HfNb2As (Cmcm) by DFT-r2SCAN -> average imaginary part of the interband relative permittivity (800–2500 nm) 31
Ce1 Eu1 N2 (#166) by DFT-r2SCAN -> average imaginary part of the interband relative permittivity (800–2500 nm) 9.2